First-principles data

a single Cu adatom on one layer of pseudomorphic Ta on Mo(110) by transition-state theory on PBEsol with r2SCAN+rVV10's prefactor (remark: not checked against measurements; the added element's arrangement is assumed) -> k_hop per path along the easiest direction (T = 25 °C) 1.1e+07 s⁻¹, k_hop per path along the easiest direction (T = 100 °C) 1.1e+08 s⁻¹, k_hop per path along the easiest direction (T = 250 °C) 1.6e+09 s⁻¹, k_hop per path along the easiest direction (T = 400 °C) 7.1e+09 s⁻¹
the gas-phase insertion WCl5 + SiH2 → W(SiH2Cl)Cl4 by ωB97X-D3(BJ) (remark: the bond is only partly broken in the product) -> W···Cl separation in the product after cleavage of this bond 2.71 angstrom, W–Cl Mayer bond order in the product (broken bond) 0.32, r(W–Si) for the bond formed in the product 2.49 angstrom, Mayer bond order of the new W-Si bond in the product 0.87, r(Si–Cl) for the bond formed in the product 2.10 angstrom, Mayer bond order of the new Si-Cl bond in the product 0.97
Pt (platinum) (Fm-3m), freestanding (111) thin film (t = 2.94 nm), 13-monolayer film, J ∥ [10-1], 300 K by r2SCAN on rescaled PBEsol geometries (remark: not checked against measurements) -> ballistic electrical conductance per unit transverse length 66.9 G₀/nm, ballistic Landauer conductance per cross-sectional area G/A 1.75 ×10¹⁵ S/m², ratio of ballistic conductance per cross-sectional area to that of the bulk 0.862, conductivity relative to bulk at the same constant relaxation time 0.714
a-Ga-Zn-O (cation ratio Ga:Zn = 2:1), O atom (bonded to 1 Ga and 3 Zn; 3.32 Å from the defect) at an O vacancy (charge 0; the missing O was bonded to 1 Ga and 2 Zn; nearest metals Zn at 1.3 Å, Ga at 1.8 Å, Zn at 2.8 Å, Ga at 3.0 Å and Zn at 3.1 Å) by r²SCAN (remark: such values missed their lab check; a learned potential made the glass; includes a lasting rearrangement of the glass) -> C_Q(¹⁷O) 1.49 MHz, quadrupole asymmetry parameter η 0.56
AlN (wurtzite), Be content 25% and Sn content 25% of cation sites, single-domain, fully relaxed Al24Be12Sn12N48 supercell, one special quasi-random structure by r2SCAN+rVV10 -> piezoelectric tensor component e33 at fixed internal coordinates -0.50 C/m2, internal-relaxation part of the piezoelectric stress coefficient e33 2.13 C/m2, unrelaxed-ion elastic constant C33 449 GPa
aqueous cleavage of the Si-O bond of SiH-O at a corner of the cage Si4O6, whose other corners bear H (a cluster model of hydrogen silsesquioxane) by F⁻, 3 additional explicit water molecules, 1 M etchant, associative mechanism by ωB97M-V/SMD//B3LYP-D4 (remark: this method missed its lab check) -> electronic energy of the reactant complex relative to the isolated reactants -24.2 kJ mol⁻¹, relative electronic energy of the adduct intermediate (separated reactants set to zero) -76.1 kJ mol⁻¹, ΔE_elec of the Si–O bond-breaking transition state TS2 vs. separated reactants -63.6 kJ mol⁻¹, product complex (PC) electronic energy relative to infinitely separated reactants -133.2 kJ mol⁻¹
TiSi (titanium monosilicide) (Pnma), F interstitial by RPBE (remark: not checked against measurements) -> E_f − E_f,min for F sites, Ti-rich limit bounded by zero native defect formation energy 2.80 eV, E_f − E_f,min for F sites, Si-rich limit bounded by zero native defect formation energy 0.88 eV, E_f − E_f,min for F sites at mid-range chemical potentials 1.20 eV
gaseous AsCl2(OtBu), name: (tert-butoxy)dichloroarsine by ωB97M-V//ωB97X-D3(BJ) -> As 4p character of the excess-electron orbital in the relaxed anion 72 %, Cl 3p character of the excess-electron orbital in the relaxed anion 18 %, O 2p character of the excess-electron orbital in the relaxed anion 4 %, root-mean-square radius of the excess electron's orbital at the optimized anion geometry 1.9 angstrom
hydroxylated hexagonal La2O3(0001) (rearranged, surface OH) with 5.0 HF/nm² adsorbed, removal of one surface atom as H2O(g), periodic surface cell, 1.20 nm² in area by HSE06//r2SCAN+rVV10 (remark: not checked against measurements; a rebuilt layer, which a real surface needn't reach; an upper bound) -> lowest removal energy found among the sites, with any ligands supplied by the surface 1.16 eV
the gas-phase dissociation RuF2Cl2 → RuF2Cl + Cl by B2GP-PLYP-D3(BJ)//ωB97X-D3(BJ) (remark: not checked against measurements; a ground state's spin is unsure) -> ΔE_diss(0 K) 2.18 eV
TaC (tantalum carbide) (Fm-3m), vacancy-assisted Mn migration, substitutional on the C site, paired with V_C by optB86b-vdW on r2SCAN geometries (remark: not checked against measurements; activation energies built on it missed their lab check) -> migration barrier in all three dimensions 2.08 eV, E_saddle,max (solute hops) − E_min (solute–vacancy pair) 1.09 eV
a C dangling bond (backed by three Si) near the interface of SiO2 on the polar faces of 4H-SiC (model 3), 0.7 Å into the 4H-SiC from interface 2, the C face, (000-1), of 4H-SiC against SiO2, total charge 0, reaction: C• + H2 → C-H + H by HISS (remark: one path at one site in one model; the same calculation in HSE06 missed its lab check) -> ΔE‡ (forward) 0.38 eV, barrier height for the reverse reaction 0.34 eV, reaction energy ΔEr (EFS − EIS) 0.04 eV
cubic diamond (carbon), B interstitial, q = +1 by r²SCAN -> shortest B–C interatomic distance 1.32 angstrom, spring constant for stretching between boron and the closest carbon atom 58.0 eV/Å², B–C distance (2nd to 3rd nearest C atoms) 1.46 angstrom, bond-stretching force constant between boron and each of its 2nd to 3rd closest carbon atoms 30.2 eV/Å²
a single Ru adatom on Cu(100) under 1.5% of biaxial tension by transition-state theory on r2SCAN+rVV10 (remark: not checked against measurements; the prefactor is assumed, and may be tenfold off) -> kex per path, adatom ↔ surface atom (T = 25 °C) 140 s⁻¹, kex per path, adatom ↔ surface atom (T = 100 °C) 18000 s⁻¹, kex per path, adatom ↔ surface atom (T = 250 °C) 4.3e+06 s⁻¹, kex per path, adatom ↔ surface atom (T = 400 °C) 9.2e+07 s⁻¹
gas-phase dissociative ionization e⁻ + GaMe(OSiMe3) → GaMe⁺ + OSiMe3 + 2 e⁻ by PBE0-D3(BJ)//ωB97X-D3(BJ) (remark: not checked against measurements) -> thermodynamic threshold (T = 0 K) 10.76 eV
a-HfO2 (6.7 OH/nm²), reaction O-H* + Ru(EtCp)2 → O-Ru(EtCp)* + EtCpH (Ru(EtCp)2 = bis(ethylcyclopentadienyl)ruthenium) at a full inhibitor layer of butylphosphonic acid (bound by BuPO3H2 + OH* → PC4H10O3* + H2O; 3.3 per nm²), A = 1.19 nm², P = 10 Pa by transition-state theory on optB88-vdW//r2SCAN+rVV10 (remark: not checked against measurements; one patch of a glass that a learned potential made; with estimated vibrations) -> log10[k(250 °C)/s⁻¹] for the adsorbed precursor state reacting -20.4
bare NiAl(110), O atom (bonded to C; one of 2 alike) of intact adsorbed CoCp(CO)2, coverage 1.08 per nm² by PBEsol ΔSCF on r2SCAN+rVV10 geometries (remark: not checked against measurements) -> core-level O 1s binding-energy shift (relative to O bonded to C in gaseous CoCp(CO)2, after adding the adsorbate-free surface's work function) -2.90 eV
low-cristobalite SiO2(101) with 4.9 single silanol groups per square nanometre, reaction O-TaCl4* + GeH4 → O-TaHCl3* + GeH3Cl (ligand swap with a co-reactant; following O-H* + TaCl5 → O-TaCl4* + HCl; the grafted Ta is bonded to one O and one OH of the surface), slab model with a 1.63 nm² lateral cell by RPBE//r2SCAN+rVV10 (remark: not checked against measurements) -> activation energy with respect to the adsorbed reactant 1.06 eV, transition-state energy relative to the separated reactants 1.13 eV, reverse reaction barrier relative to the adsorbed product state 0.45 eV, overall reaction barrier, maximum energy rise from any state to a subsequent state, including product desorption 1.13 eV
Si(CH3)(OC(CH3)(CHC(CH3)(O))) on Ir(111) by rev-vdW-DF2 -> longest intra-adsorbate C-C bond length 1.56 angstrom
gas-phase protolysis SiH3N(CH3)2 + HCOOH → SiH2(N(CH3)2)(OCHO) + H2 by ωB97X-D3(BJ) -> newly formed Si–O bond distance in product 1 1.71 angstrom, Mayer bond order (MBO) of the newly formed Si–O bond in the first product 0.99, charge on Si in the first product from Hirshfeld population analysis 0.42 e, distance between the two newly bonded H atoms in the second product 0.76 angstrom, Mayer bond order of the newly formed hydrogen–hydrogen bond in the second product 1.00
diamond cubic silicon (Fd-3m), vacancy–Li complex (V_Si–Li_i), N↑ − N↓ equivalent to 2 μB at q = -1 and 1 μB at q = -2 by HISS (remark: the spin is unsure) -> generalized coordinate change ΔQ, charge states -1/-2 1.74 amu^½ Å, maximum atomic displacement between charge states -1 and -2 0.23 angstrom
bare NiSi(010), in the setting Pnma, whose b is the shortest axis, C atom (in C10H10Ru; bonded to H and 2 C, and to Si of the surface) of reacted RuCp2 (rearranged), coverage 0.89 per nm² by r2SCAN ΔSCF on r2SCAN+rVV10 geometries (remark: its lab check passed, but had no case like this; the thin slab distorts; the surface is metastable, as it has a lower form; other products may be lower) -> C 1s core-level binding energy relative to EF (calibrated against one experimental peak) 284.46 eV
In-Ga-Zn oxide (amorphous, 1:3:2 metal atomic ratio), O atom (bonded to 2 In and 1 Ga; 1.90 Å from the defect) at an O vacancy (charge +2; the missing O was bonded to 2 In, 1 Ga and 1 Zn; nearest metals Ga at 2.1 Å, In at 2.3 Å, Zn at 2.5 Å, In at 2.7 Å and Ga at 3.6 Å) by r²SCAN (remark: not checked against measurements; a learned potential made the glass; includes a lasting rearrangement of the glass; without the cell's charged background, about 0.2 eV higher per unit of positive charge; with the core hole its sign may differ) -> initial-state ΔBE(O 1s) vs. the O mean in the defect-free film 0.32 eV, initial-state O 1s core-level binding energy shift relative to the same atom in the defect-free structure 0.27 eV
W (Im-3m), interstitial C, in the lowest form on its migration path by RPBE (remark: the same calculation in PBEsol missed its lab check) -> defect relaxation volume 8.4 Å3